Crystal & Symmetry & Case & Functional & Remark & Substitution energy E_sub [eV] \\
\hline
O2 Pd1 Ra1 & Cmcm & N_O defect, 1 out of 16 & DFT-r2SCAN & - & 3.50 \\
Hf5 Se9 Te1 & P3m1 & Sb_Se defect (site 1 of 9), 1 out of 27 & rMS-RPBEl & doubtful: it includes the strain energy of another functional's geometry & 2.73 \\
argutite (germanium(IV) oxide) & - & vanadium-for-germanium substitution, 1 out of 8 & DFT-PBEsol & - & -1.88 \\
Ag2ZnSiO4 & Pc & Cd substituting for Zn, 1 in 4 & DFT-r2SCAN & - & 1.01 \\
Ag1 Al1 Cd2 Te4 & I-42m & Bi_Te defect, 1 out of 16 & DFT (LDA) & doubtful: it includes the strain energy of another functional's geometry & 1.71 \\
BaRh2P2 & I4/mmm & Ir substituting for Rh, 1 in 10 & rev-vdW-DF2 & doubtful: it includes the strain energy of another functional's geometry & 0.29 \\
aluminium diboride & P6/mmm & Hf_Al defect, 1 out of 18 & SevenNet-0 (machine-learned potential) & - & -2.95 \\
H4 O4 P2 Zn1 & Pmma & S_O defect (2-fold site), 1 out of 16 & HSE06+D3(BJ) & doubtful: the cell isn't fully relaxed & 2.81 \\
Cu1 Hf1 Sn1 & P31m & Au_Cu defect, 1 out of 9 & PET-MAD-S 1.6 (machine-learned potential) & - & -0.01 \\
rock-salt silver monobromide & Fm-3m & Cl_Br defect, 1 out of 16 & DFT-HSE06 & - & -0.13 \\
La2Au4Ga3Al & C222 & Pd substituting for Au (site 2 of 3), 1 in 12 & vdW-DF-cx & doubtful: it includes the strain energy of another functional's geometry & -0.31 \\
Ru1 Te2 Zr6 & P31m & Br_Te defect, 1 out of 6 & DFT (LDA) & doubtful: it includes the strain energy of another functional's geometry & 0.96 \\
Al1 Ga1 Sc1 & P-6m2 & Zn_Ga defect, 1 out of 12 & PET-OMAD-S (machine-learned potential) & - & 0.20 \\
Ir5 Sr1 Zn7 & C2 & Ga_Zn defect (next to 4 Ir and 6 Zn), 1 out of 14 & OFR2 & doubtful: it includes the strain energy of another functional's geometry & -0.37 \\
In1 N4 Sc1 Y2 & Pmm2 & P_N defect (next to 3 In, 2 Sc and 1 Y), 1 out of 16 & MS1 & doubtful: it includes the strain energy of another functional's geometry & 1.64 \\
Ag1 Hg1 Rb1 Se2 & C2/m & Mg_Ag defect, 1 out of 6 & SevenNet-0 (machine-learned potential) & - & -1.87 \\
hexagonal tungsten silicide & P6222 & Sr_W defect, 1 out of 9 & DFT-PBEsol & - & 4.30 \\
Pb1 Te3 & P4/nmm & Cl_Te defect (next to 6 Te), 1 out of 24 & r²SCAN+rVV10+SOC & doubtful: it includes the strain energy of another functional's geometry & -0.85 \\
WGeSi & Fmm2 & Ni substituting for Si (site 2 of 3), 1 in 12 & DFT-HSE06 & - & 1.42 \\
S1 Te1 Zn2 & Cm & Sb_Te defect (site 2 of 3), 1 out of 9 & DFT-HSE06 & - & 1.67 \\
infinite-layer SrCuO2 & - & vanadium-for-strontium substitution, 1 out of 8 & DFT-PBEsol & doubtful & 2.18 \\
Sc3Zn2In & P4/mmm & W substituting for Sc (8-fold site), 1 in 12 & vdW-DF-cx & doubtful: it includes the strain energy of another functional's geometry & 2.05 \\
laitakarite (Bi4Se3) & - & vanadium-for-bismuth substitution (3-fold site), 1 out of 16 & mBEEF & doubtful: it includes the strain energy of another functional's geometry & 1.39 \\
Ge4 Sn3 & P-1 & Si_Sn defect (site 3 of 3), 1 out of 12 & DFT-r2SCAN & - & 0.18 \\
Ga1 Hf4 Zn1 & P4/mcc & Tl_Ga defect, 1 out of 4 & DFT-PBEsol & - & 1.81 \\
eulytite (bismuth orthosilicate) & - & Sc_Bi defect, 1 out of 8 & DFT (LDA) & doubtful: it includes the strain energy of another functional's geometry & -5.11 \\
gamma-Ba4Ta2O9 & P63/m & Ag_Ta defect, 1 out of 4 & BLYP & doubtful: it includes the strain energy of another functional's geometry & 12.61 \\
Mg1 Sn1 Ti2 & P4/mmm & In_Mg defect, 1 out of 8 & DFT-HSE06 & - & -0.41 \\
PdTeI & P42/mmc & Cu substituting for Pd, 1 in 8 & OFR2 & doubtful: it includes the strain energy of another functional's geometry & 0.88 \\
Mg1 Mo2 Si2 & P4/mbm & Ta_Mo defect, 1 out of 12 & r²SCAN+SOC & - & 0.06 \\
Br2 F1 Ge1 Rb1 & P21/m & Ga_Ge defect, 1 out of 6 & DFT-r2SCAN & - & 0.18 \\
As4 La5 Sb1 & Immm & Te_As defect (site 1 of 2), 1 out of 12 & optB88-vdW & - & -0.57 \\